Simulation summary

According to DFT-PBEsol, monoclinic Sr2TeSeV4O16 (C2/m, No. 12) (uniaxially strained by +1% along [100]) has an E(ε) − E(0) of 0.118 meV per atom and a longitudinal stress in uniaxial tension (+) or compression (−) of 0.552 GPa. At the DFT-PBEsol level, Sr3BiO6 (R-3) (-0.5% uniaxial strain along [0001]) shows an E(ε) − E(0) of 0.160 meV per atom and a longitudinal stress in uniaxial tension (+) or compression (−) of -0.443 GPa. At the PET-OMat-S (machine-learned potential) level, rhombohedral Mn3WO6 (R-3, No. 148) (uniaxially strained by -0.5% along [11-20]) (remark: not the ground state) shows an E(ε) − E(0) of 0.113 meV per atom and a longitudinal stress in uniaxial tension (+) or compression (−) of -0.593 GPa. At the DFT (r2SCAN) level, FeRu3Al12 (Amm2) (-2.25% biaxial strain in the (001) plane, other dimensions held) shows an E(ε) − E(0) of 16.10 meV per atom and an average in-plane stress (σxx + σyy)/2 (tensile > 0) of -7.040 GPa. According to DFT (r2SCAN), orthorhombic ZnSiO3 (Ibam, No. 72) (uniaxially strained by -1% along [001]) has an E(ε) − E(0) of 0.827 meV per atom and a longitudinal stress in uniaxial tension (+) or compression (−) of -1.884 GPa. At the SevenNet-l3i5 (machine-learned potential) level, monoclinic BiNbO4 (C2/c, No. 15) (-0.75% isotropic strain within the (010) plane) shows an E(ε) − E(0) of 1.105 meV per atom and an average in-plane stress (σxx + σyy)/2 (tensile > 0) of -1.738 GPa. At the PET-MAD-S 1.6 (machine-learned potential) level, C13H11Br2N2Sb (Cm) (+2% biaxial strain in the (001) plane, other dimensions held) shows an E(ε) − E(0) of 0.497 meV per atom and an average in-plane stress (σxx + σyy)/2 (tensile > 0) of 0.276 GPa. At the DFT (r2SCAN) level, rhombohedral Zr4NbCN4 (R3m, No. 160) (+2.4% isotropic strain within the (0001) plane) shows an E(ε) − E(0) of 21.01 meV per atom and an average in-plane stress (σxx + σyy)/2 (tensile > 0) of 11.34 GPa. According to hybrid DFT (HSE06), tetragonal TaAs (I41md, No. 109) (uniaxially strained by -2% along [100]) has an E(ε) − E(0) of 5.266 meV per atom and a longitudinal stress in uniaxial tension (+) or compression (−) of -4.883 GPa. According to Stillinger-Weber (force field), orthorhombic CdHgZn3Se5 (Imm2, No. 44) (+3% (001) biaxial strain, out-of-plane dimension fixed) has an E(ε) − E(0) of 19.07 meV per atom and an average in-plane stress (σxx + σyy)/2 (tensile > 0) of 3.921 GPa. According to MACE-MPA-0+D3(BJ) (machine-learned potential), Ga4Se3S (Cm) (+2.25% shear strain between [010] and [100]) has an E(ε) − E(0) of 0.440 meV per atom and a shear component of the stress tensor of 0.260 GPa. According to SevenNet-l3i5 (machine-learned potential), orthorhombic IrIn2BiO8 (Cmmm, No. 65) (-1.6% isotropic strain within the (001) plane) has an E(ε) − E(0) of 5.324 meV per atom and an average in-plane stress (σxx + σyy)/2 (tensile > 0) of -4.114 GPa. At the PET-MAD-S 1.6+D3(BJ) (machine-learned potential) level, trigonal InGa7Se5S3 (P3m1, No. 156) (-4.5% (0001) biaxial strain, out-of-plane dimension fixed) shows an E(ε) − E(0) of 44.68 meV per atom and an average in-plane stress (σxx + σyy)/2 (tensile > 0) of -7.441 GPa. At the PET-OMAD-S (machine-learned potential) level, orthorhombic Cu4In4Se7S (Imm2, No. 44) (uniaxial ε_[010] = -3.6%, ε⊥ = 0) shows an E(ε) − E(0) of 9.935 meV per atom and a longitudinal stress in uniaxial tension (+) or compression (−) of -3.801 GPa. At the DFT (r2SCAN) level, monoclinic Ag2CO3 (uniaxial ε_[100] = +1.5%, ε⊥ = 0) shows an E(ε) − E(0) of 0.264 meV per atom and a longitudinal stress in uniaxial tension (+) or compression (−) of 0.872 GPa. According to TM, orthorhombic Sr2CaMgCl8 (Cmmm, No. 65) (-1% isotropic strain within the (100) plane) has an E(ε) − E(0) of 1.614 meV per atom and an average in-plane stress (σxx + σyy)/2 (tensile > 0) of -0.811 GPa. At the Stillinger-Weber (force field) level, tetragonal Cd4ZnS5 (I-4m2, No. 119) (-0.8% isotropic strain within the (001) plane) shows an E(ε) − E(0) of 1.185 meV per atom and an average in-plane stress (σxx + σyy)/2 (tensile > 0) of -1.009 GPa. At the r2SCAN+D3(BJ) level, monoclinic TiS3 (P21/m, No. 11) (shear strain of +3.6% between the [100] and [010] directions) shows an E(ε) − E(0) of 2.648 meV per atom and a shear component of the stress tensor of 1.288 GPa. According to PET-OMat-S (machine-learned potential), Fe5Al3 (Cmmm) (+0.75% uniaxial strain along [001]) has an E(ε) − E(0) of 0.410 meV per atom and a longitudinal stress in uniaxial tension (+) or compression (−) of 1.575 GPa. At the PET-OMat-S (machine-learned potential) level, cubic Fe3Al (Fm-3m, No. 225) (-2% isotropic strain within the (111) plane) shows an E(ε) − E(0) of 9.677 meV per atom and an average in-plane stress (σxx + σyy)/2 (tensile > 0) of -6.636 GPa. At the PET-OMat-S (machine-learned potential) level, tetragonal RhIn3 (P42/mnm, No. 136) (+2.25% (110) biaxial strain, out-of-plane dimension fixed) shows an E(ε) − E(0) of 11.50 meV per atom and an average in-plane stress (σxx + σyy)/2 (tensile > 0) of 3.351 GPa. At the MACE-MPA-0+D3(BJ) (machine-learned potential) level, tetragonal Mg2SnSiN4 (I-4, No. 82) (-3% isotropic strain within the (001) plane) shows an E(ε) − E(0) of 11.12 meV per atom and an average in-plane stress (σxx + σyy)/2 (tensile > 0) of -4.913 GPa. At the OFR2 level, CaRuCuSi2 (I-4m2) (-1% biaxial strain in the (001) plane) (remark: doubtful) shows an E(ε) − E(0) of 1.818 meV per atom. According to DFT (r2SCAN), monoclinic Ga2Al2N3P (Cm, No. 8) (uniaxially strained by -1% along [001]) has an E(ε) − E(0) of 0.879 meV per atom and a longitudinal stress in uniaxial tension (+) or compression (−) of -2.164 GPa. At the PET-OMAD-S (machine-learned potential) level, monoclinic Cd6SnS3Se4 (Cm, No. 8) (+2% (001) biaxial strain, out-of-plane dimension fixed) shows an E(ε) − E(0) of 7.866 meV per atom and an average in-plane stress (σxx + σyy)/2 (tensile > 0) of 2.757 GPa. According to MACE-MPA-0 (machine-learned potential), cubic ZrPt7 (Fm-3m, No. 225) (uniaxially strained by -1.5% along [111]) has an E(ε) − E(0) of 2.723 meV per atom and a longitudinal stress in uniaxial tension (+) or compression (−) of -3.570 GPa. According to SevenNet-0 (machine-learned potential), monoclinic Cs3RhF6 (C2/m, No. 12) (uniaxially strained by -2% along [010]) has an E(ε) − E(0) of 0.537 meV per atom and a longitudinal stress in uniaxial tension (+) or compression (−) of -0.395 GPa. According to PET-OMAD-S (machine-learned potential), tetragonal Pb2ZrO2Se2 (I4/mmm, No. 139) (uniaxially strained by +3% along [110]) has an E(ε) − E(0) of 10.52 meV per atom and a longitudinal stress in uniaxial tension (+) or compression (−) of 5.468 GPa. According to DFT-PBEsol, scrutinyite (PbO2) (uniaxially strained by -1.6% along [001]) has an E(ε) − E(0) of 1.559 meV per atom and a longitudinal stress in uniaxial tension (+) or compression (−) of -2.001 GPa. According to PET-OMat-S (machine-learned potential), tetragonal Cu3AgIn5 (I-4m2, No. 119) (shear strain of +3% between the [001] and [100] directions) has an E(ε) − E(0) of 0.978 meV per atom and a shear component of the stress tensor of 0.509 GPa. At the SevenNet-l3i5 (machine-learned potential) level, rhombohedral Mg2RhCuO6 (R3, No. 146) (uniaxial ε_[11-20] = +3%, ε⊥ = 0) shows an E(ε) − E(0) of 6.411 meV per atom and a longitudinal stress in uniaxial tension (+) or compression (−) of 6.480 GPa. According to SevenNet-0 (machine-learned potential), tetragonal In8As7Sb (P-4m2, No. 115) (+3.6% (001) biaxial strain, out-of-plane dimension fixed) has an E(ε) − E(0) of 20.16 meV per atom and an average in-plane stress (σxx + σyy)/2 (tensile > 0) of 2.765 GPa.